orthorhombic EuF3 | DFT (PBEsol) | spin moment of Eu 5.91 μB
iridarsenite (IrAs2) in #14 | r2SCAN+D4 | energy of formation -0.6 eV/atom